tetragonal LiBa2GaP2Se [I-4m2] by r²SCAN → mass per unit volume 4.84 g cm⁻³, ΔE vs. competing phases 53 meV/atom, cohesive energy E_c 3.86 eV/atom
orthorhombic ZnGa2GeN4 [Pmn21] by r²SCAN → mass per unit volume 6.10 g cm⁻³, ΔE vs. competing phases -1 meV/atom, cohesive energy E_c 4.27 eV/atom
monoclinic HoGeF7 [P21/c] by r2SCAN0 → mass per unit volume 5.41 g cm⁻³, ΔE vs. competing phases -97 meV/atom
orthorhombic Fe5CoB2 [Pmmn] by r²SCAN → mass per unit volume 7.58 g cm⁻³, ΔE vs. competing phases 39 meV/atom, cohesive energy E_c 5.25 eV/atom, D(E_F) 0.40 per eV per atom
monoclinic Y3CO [C2/m] by r²SCAN → mass per unit volume 5.19 g cm⁻³, ΔE vs. competing phases 50 meV/atom, cohesive energy E_c 6.08 eV/atom, D(E_F) 0.47 per eV per atom
rhombohedral (SF3)(BF4) (trifluorosulfonium tetrafluoroborate) [R3m] by r2SCAN+rVV10 → mass per unit volume 2.32 g cm⁻³, ΔE vs. competing phases 15 meV/atom, cohesive energy E_c 4.07 eV/atom
MnCrNbO6 [P312] by r²SCAN → mass per unit volume 5.46 g cm⁻³, ΔE vs. competing phases 18 meV/atom, cohesive energy E_c 5.82 eV/atom
SbF2 [P-3] by vdW-DF-cx → mass per unit volume 3.89 g cm⁻³, ΔE vs. competing phases 280 meV/atom, D(E_F) 0.01 per eV per atom
tetragonal Ag7TlSe [P4/nmm] by r2SCAN+rVV10 → mass per unit volume 9.84 g cm⁻³, ΔE vs. competing phases 16 meV/atom, cohesive energy E_c 3.11 eV/atom, D(E_F) 0.26 per eV per atom
monoclinic Bi3SbSe3 [P21/m] by r2SCAN+rVV10 → mass per unit volume 7.31 g cm⁻³, ΔE vs. competing phases 80 meV/atom, cohesive energy E_c 2.89 eV/atom
cubic Cs4PbGe3 [P-43n] by r²SCAN → mass per unit volume 4.60 g cm⁻³, ΔE vs. competing phases 7 meV/atom, cohesive energy E_c 2.48 eV/atom
Dy2MgTiO6 [Pm] by r²SCAN → mass per unit volume 6.40 g cm⁻³, ΔE vs. competing phases 89 meV/atom
Dy6MgSc2HfS14 [Pm] by r2SCAN+rVV10 → mass per unit volume 5.69 g cm⁻³, ΔE vs. competing phases 18 meV/atom, D(E_F) 0.09 per eV per atom
tetragonal Al2WN3 [I4/mmm] by r²SCAN → mass per unit volume 8.42 g cm⁻³, ΔE vs. competing phases 536 meV/atom, cohesive energy E_c 5.63 eV/atom, D(E_F) 0.17 per eV per atom
trigonal ThCu2P2 [P-3m1] by r²SCAN → mass per unit volume 7.74 g cm⁻³, cohesive energy E_c 4.98 eV/atom
GaAl3Se6 [P1] by r²SCAN → mass per unit volume 4.09 g cm⁻³, ΔE vs. competing phases 3 meV/atom, cohesive energy E_c 3.81 eV/atom
orthorhombic Ta2O3F3 [Pmmm] by r²SCAN → mass per unit volume 6.29 g cm⁻³, cohesive energy E_c 6.52 eV/atom, D(E_F) 0.252 per eV per atom
full-Heusler Fe2TaAl [Fm-3m] by r²SCAN → mass per unit volume 10.52 g cm⁻³, ΔE vs. competing phases -36 meV/atom, cohesive energy E_c 5.51 eV/atom
ScAsO4 [Cmcm] by r²SCAN → mass per unit volume 3.99 g cm⁻³, ΔE vs. competing phases 38 meV/atom, cohesive energy E_c 5.48 eV/atom
tetragonal Rb4ThSe8 [I-4] by r2SCAN+rVV10 → mass per unit volume 3.96 g cm⁻³, ΔE vs. competing phases 77 meV/atom, cohesive energy E_c 3.56 eV/atom
Cs4Ru(CN)6 [C2/m] by r2SCAN+rVV10 → mass per unit volume 3.15 g cm⁻³, cohesive energy E_c 5.41 eV/atom
rhombohedral Cu8Co7AlO16 [R-3m] by r2SCAN+U → mass per unit volume 6.34 g cm⁻³, ΔE vs. competing phases -2 meV/atom
CsPt9AgSiSb2 [Amm2] by r²SCAN → mass per unit volume 13.42 g cm⁻³, ΔE vs. competing phases 33 meV/atom, cohesive energy E_c 4.97 eV/atom, D(E_F) 0.48 per eV per atom
cubic BaNiH3 [Pm-3m] by r²SCAN → mass per unit volume 5.83 g cm⁻³, ΔE vs. competing phases 96 meV/atom, cohesive energy E_c 3.10 eV/atom, D(E_F) 0.26 per eV per atom
triclinic LiBa4Ge2ON5 [P1] by r²SCAN → mass per unit volume 5.48 g cm⁻³, ΔE vs. competing phases 30 meV/atom, cohesive energy E_c 4.39 eV/atom
rhombohedral HgIn [R-3m] by r2SCAN+rVV10 → mass per unit volume 10.54 g cm⁻³, ΔE vs. competing phases -9 meV/atom, cohesive energy E_c 1.72 eV/atom, D(E_F) 0.41 per eV per atom
tetragonal ordered Ga0.875Al0.125Sb0.5As0.5 [P-42m] by r2SCAN+rVV10 → mass per unit volume 5.32 g cm⁻³, ΔE vs. competing phases 31 meV/atom, cohesive energy E_c 3.34 eV/atom
hexagonal BN (boron nitride) [P63mc] by r²SCAN → mass per unit volume 1.83 g cm⁻³, ΔE vs. competing phases 231 meV/atom, cohesive energy E_c 6.64 eV/atom; vs expt.: BN (cubic, F-43m): cohesive energy 6.5 eV per atom (corrected for zero-point energy); BN (phase not stated): density 2.27 g/cm³ (ceramic)
monoclinic ZrSnO4 [Pc] by r²SCAN → mass per unit volume 6.41 g cm⁻³, ΔE vs. competing phases 43 meV/atom, cohesive energy E_c 6.15 eV/atom
hexagonal ordered AgTa0.5Nb0.5S2 [P-6m2] by HSE → mass per unit volume 6.78 g cm⁻³, ΔE vs. competing phases 2 meV/atom
rock-salt lead sulphide by r²SCAN → mass per unit volume 7.45 g cm⁻³, cohesive energy E_c 3.55 eV/atom; vs expt.: density 7.596 g/cm³ (galena, calculated from lattice constants, X-ray cell), cohesive energy 137 kcal/mol
monoclinic Mg2NiIrO6 [P21/c] by r²SCAN → mass per unit volume 6.73 g cm⁻³, ΔE vs. competing phases 89 meV/atom, cohesive energy E_c 4.93 eV/atom, D(E_F) 0.05 per eV per atom